Computed values

Compound, Space group, System, experiment, Method, Result
trigonal Mg₃Ag₂Hg, P-3m1, -, -, r²SCAN+rVV10, theoretical density 7.32 g/cm3; decomposition energy (negative if stable) 0 meV per atom; crystal binding energy relative to isolated atoms 2.30 eV/atom; N(E_F) 0.26 per eV per atom
Magnéli phase V₅O₉, -, neutral O vacancy, -, DFT (r2SCAN), net magnetic moment of the vacancy supercell relative to the pristine supercell 2 Bohr magnetons
HfNb3Ga2C2, P3m1, -, -, r²SCAN+rVV10, theoretical density 8.76 g/cm3; decomposition energy (negative if stable) 16 meV per atom; crystal binding energy relative to isolated atoms 6.75 eV/atom; N(E_F) 0.35 per eV per atom
monoclinic InGa₂AlO₆, C2/c, -, -, DFT (r2SCAN), elongation of the Wulff shape 1.047; degree of flatness of the equilibrium particle shape 1.12; area fraction of the dominant facet family in the Wulff shape 28 %; Wulff-averaged surface energy 1.18 J/m2; formation energy ΔE_f for a 5 nm crystallite -2.189 eV/atom; Wadell sphericity of the Wulff polyhedron 0.92
rhombohedral La₄Si₂I, R-3m, -, -, r²SCAN+rVV10, theoretical density 5.11 g/cm3; decomposition energy (negative if stable) 99 meV per atom; crystal binding energy relative to isolated atoms 4.84 eV/atom; N(E_F) 0.40 per eV per atom
alpha-cobalt, P6₃/mmc, O interstitial, -, DFT (r2SCAN), O binding energy (one added atom) 0.50 eV; ΔV on adding one O atom 12.7 Å3; difference in total cell magnetic moment (with minus without one interstitial O atom) 2.73 Bohr magnetons
tetragonal BeAl₂SiN₄, I-42m, -, -, DFT (r2SCAN), E_form -1.47 eV/atom
trigonal InGeSe₃, P-31m, -, -, rev-vdW-DF2, magnetization M 0.00 Bohr magnetons per atom
La3GaOS5, Pnma, -, -, DFT (r2SCAN), E_form -2.36 eV/atom
hexagonal Tb₆FeBi₂, P-62m, -, -, r²SCAN+rVV10, E_form -0.53 eV/atom
tetragonal BiIn₃Te₄(105) slab, I4/mmm, -, -, r²SCAN+rVV10, surface energy per unit area 0.41 J/m2
cubic Zn₂₆SnS₂₇, F-43m, -, -, r²SCANh, volume per atom 20.0 Å3/atom
orthorhombic Sc₃CuN, Imma, -, -, DFT (r2SCAN), E_form -1.00 eV/atom
Li3Zn2SbO6, C2/m, -, -, DFT (r2SCAN), energy cost of the most favourable interchange of two atoms of different species 0.22 eV
CuInAl4S8, R3m, -, -, DFT (r2SCAN), E_form -1.06 eV/atom
tetragonal CaPt₂Al₂(103) slab, I4/mmm, -, -, the study of adsorption in HSE06 (starting from r²SCAN's structures), E_ad of H using HSE06 -0.356 eV; adsorption energy E_ads of CO calculated with the HSE06 hybrid functional -1.12 eV; difference in adsorption energy (H minus CO) at the HSE06 level 0.77 eV
orthorhombic Th₂ZnGa₃, Fmmm, "wavelength: 633, thickness: 10", -, DFT (r2SCAN), lowest principal plasma energy 2.94 eV; ratio of the two largest principal plasma energies (smaller/larger) 0.99; reflectance R at λ = 633 nm 55 %; plasmonic quality factor −ε_1/ε_2 at 633 nm 0.00; lightness in CIE L*a*b* colour space 78; CIELAB a* 3
defect chalcopyrite zinc gallium selenide, -, -, "band gap 2.2 eV (defect chalcopyrite, 298 K, approximate)", G0W0 with spin-orbit coupling, computed band-gap energy 2.81 eV
rhombohedral Mo₃Te₄, R-3, -, -, DFT (PBEsol), E_form -0.26 eV/atom
BaPuO3, Pm-3m, -, -, DFT (r2SCAN), largest atomic magnetic moment 3.60 Bohr magnetons; J_s 0.00 T; energy gain of the FM state over the most stable alternative spin configuration -39 meV per magnetic atom
TiTa2Nb2, I4/mmm, -, -, DFT (r2SCAN), largest atomic magnetic moment 0.85 Bohr magnetons; J_s 0.00 T; absolute value of the spin polarization at E_F 0.00 %; energy gain of the FM state over the most stable alternative spin configuration -32 meV per magnetic atom
tetragonal GaAlSb₂, P-4m2, -, -, DD-r²SCANH with spin-orbit coupling, minimum direct energy gap less the fundamental gap with the dielectric-dependent hybrid DD-r²SCANH 0.16 eV
BaMg2(PO4)2, P-3, (10-11) surface, -, DFT (r2SCAN), ionization potential (IP) 6.56 eV
tetragonal KLa₂₀Ag₃S₃₂, I-4, -, -, r²SCANh, computed band-gap energy 2.56 eV
orthorhombic Ca₂Ag₃, Cmce, -, -, DFT (r2SCAN), G 18 GPa; Young's modulus (Y) 47 GPa
tetragonal MgBeSi₂P₄, I-4, -, -, DFT (r2SCAN), E_form -0.43 eV/atom
tetragonal AgIn₁₆Ga₁₅Sb₃₂, I-4m2, -, -, r²SCAN+rVV10, theoretical density 5.67 g/cm3; decomposition energy (negative if stable) 34 meV per atom; crystal binding energy relative to isolated atoms 2.98 eV/atom; N(E_F) 0.21 per eV per atom
cubic strontium oxide (SrO), Pm-3m, -, -, r²SCAN+rVV10, magnetization M 0.00 Bohr magnetons per atom
orthorhombic CaLu₂O₄, Pnma, -, -, DFT (r2SCAN), magnetization M 0.00 Bohr magnetons per atom
cubic Cu₃CrTe₄(111) slab, P-43m, -, -, DFT (r2SCAN), E_ads of H₂O (r2SCAN) -0.81 eV; E_ads of NH₃ (r2SCAN) -1.24 eV; H₂O adsorption energy minus NH₃ adsorption energy with the r2SCAN meta-GGA functional 0.429 eV
orthorhombic Ti₄SiC₂, Cmcm, -, -, DFT (r2SCAN), elongation of the Wulff shape 1.1; degree of flatness of the equilibrium particle shape 1.02; area fraction of the dominant facet family in the Wulff shape 52 %; Wulff-averaged surface energy 2.17 J/m2; formation energy ΔE_f for a 5 nm crystallite -0.646 eV/atom; Wadell sphericity of the Wulff polyhedron 0.89
tetragonal TiFeNi₆, P4/mmm, -, -, DFT (r2SCAN), K_0 213 GPa